Calculated properties

We ran hybrid DFT (HSE06) on a Ge dangling bond (backed by three Ge) with added OH near the GeO2/Ge(001) interface (1.5 Å from interface 2 on the Ge side) (remark: one site in one model; the site was built around H, so may be tight; a lower structure may be missing; not checked against measurements) and found that its OH-radical binding energy (bound if >0), q = 0 before and after binding is 3.64 eV, its binding energy (bound if positive) w.r.t. the free OH radical, p-type limit with E_F at the VBM of Ge is 3.64 eV, its ΔE_b (positive if bound) vs. free •OH, E_F = (E_VBM + E_CBM)/2 of Ge is 3.33 eV and its ΔE_b (positive if bound) vs. free •OH, E_F = E_c of Ge is 3.00 eV.
We ran HISS on an N vacancy with added OH near the interface of Si3N4 on the polar faces of GaN (1.4 Å inside GaN from interface 1, Si3N4/GaN on the (0001) Ga face) (remark: one site in one model; the passivant doesn't stay bonded at the defect; not checked against measurements) and found that its OH-radical binding energy (bound if >0), q = 0 before and after binding is 5.68 eV.
When an As dangling bond (backed by two Ga and one In) with added OH near the interface of Al2O3 on In0.5Ga0.5As(110) (0.6 Å beneath interface 1 in In0.5Ga0.5As, upper (110) In0.5Ga0.5As–Al2O3 interface) is calculated with DFT (r2SCAN) (remark: one site in one model; the defect moves or rebonds away from this site; the site was built around H, so may be tight; a lower structure may be missing; the passivant also bonds to other atoms; a nearby site is lower; a lower state of another sort isn't counted; not checked against measurements), the OH-radical binding energy (bound if >0), q = 0 before and after binding is 3.08 eV.